Simulation summary

When the (10-12) Y2ScS3 surface in #164 is calculated with r²SCAN+rVV10, the workfunction is 2.51 eV.

We ran r²SCAN on the (111) surface of Nb3Fe20B6 in Fm-3m and found that its workfunction is 4.29 eV.

We ran r²SCAN on the (010) FeCo6Ga5 surface in #65 and found that its workfunction is 4.75 eV.

When the (01-18) Ti4C3N surface in #166 is calculated with r²SCAN, the workfunction is 3.88 eV.

We ran r²SCAN on the (131) facet of lithium ruthenate (Li2RuO3) in #12 and found that its workfunction is 3.90 eV.

We ran r²SCAN on the (010) Zr2TaC2 surface in #15 and found that its workfunction is 2.64 eV.

When the (001) La2Al2Ge3 surface in #12 is calculated with r²SCAN+rVV10, the workfunction is 2.48 eV.

When the (201) surface of Ba8Rh2H in C2/m is calculated with r²SCAN+rVV10, the workfunction is 2.38 eV.